{"compound": "Al2 La1 Pd4 Zn1", "space_group": "No. 166", "system": "neutral La on the Al site (La_{Al}), 32-atom cell, from the pure elements", "method": "GGA-PBEsol", "E_f [eV]": 1.1}